compound  symmetry  method  result
Ge2S3Te  Pm, monoclinic  rVV10  energy of formation -0.2 eV per atom
Fr2Tl2IBr3  Pm, monoclinic  PBEsol  bulk modulus 15 GPa